r2SCAN+U predicts that RbVF4·2H2O in C2/c, No. 15 has a single-crystal elastic constant C44 of 7.9 GPa, a single-crystal elastic constant C55 of 13.7 GPa, a single-crystal elastic constant C66 of 12.2 GPa, a single-crystal elastic constant C15 of 9.0 GPa, a single-crystal elastic constant C25 of 1.0 GPa and a single-crystal elastic constant C35 of 3.9 GPa. r2SCAN+rVV10 gives (C4H10O2N)Cl·H2O in P1 a C 2p orbital occupancy per atom of 2.7, an occupied C 2p band center relative to the valence band maximum of -4.49 eV, a H 1s orbital occupancy per atom of 0.6, an occupied H 1s band center relative to the valence band maximum of -5.04 eV, an O 2p orbital occupancy per atom of 4.6 and an occupied O 2p band center relative to the valence band maximum of -3.26 eV.